Calculated properties

- FeB-type hafnium monosilicide, (100) face, 3.4 Å thick film: r2SCAN average nearest-neighbor distance ⟨d$_{NN}$⟩ 2.525 Å, film thickness (nucleus to nucleus) 1.923 Å, closest atom–atom distance 2.453 Å
- AlB$_2$N$_3$ (Imm2), (100) face, 4.1 Å thick film: LDA conduction band minimum below the vacuum level 4.67 eV